First-principles data

[RPBE//r2SCAN+rVV10] hydroxylated α-Al2O3(0001), with 15.3 bridging OH per nm², reaction O-H* + Al2Cl6 → O-Al2Cl5* + HCl (first ligand exchange), 1.37 nm² cell (remark: r2SCAN+rVV10 missed its lab check on barriers; a barrierless path may exist; a higher saddle may lie on the way; other bonds change too; the path ends above the lowest product, and the step's own rise may be far lower): overall barrier (largest rise from any state to a later one, desorption included) = 1.06 eV
[HSE06-D3(BJ)//r2SCAN+rVV10 with a CCSD(T) cluster correction] alpha-cristobalite SiO2 (101) surface, single silanol coverage 4.9 /nm², reaction O-MoCl4* + MeOH → O-MoCl3(OMe)* + HCl (co-reactant's ligand exchange; following O-H* + MoCl5 → O-MoCl4* + HCl; the grafted Mo is bonded to one O of the surface), 1.63 nm² simulation cell (remark: r2SCAN+rVV10 missed its lab check on barriers; the path ends above the lowest product, and the step's own rise may be far lower; the saddle may be that of another motion): overall barrier (largest rise from any state to a later one, desorption included) = 1.20 eV